First-principles data

Calculations on the band of the bend of OH bonded to Si (mixed with the Si-O stretch of OH bonded to Si; the lower in wavenumber of 2 such; 3 modes per cell) at the reacting site after the step Hf-O-H* + TiCl4 → Hf-O-TiCl3* + HCl (earlier: HfCl4 binds at O-H and loses Cl as HCl, then H2O replaces the grafted group's Cl with OH, releasing HCl (three times)) on (101) surface of α-cristobalite SiO2 with 4.9 Q³ silanols/nm² (slab model with a cell area of 1.6 nm²) with r²SCAN+rVV10 (remark: not checked against measurements; the product may have lower forms) yield a surface-normal component of the infrared intensity per cell of 150 km/mol.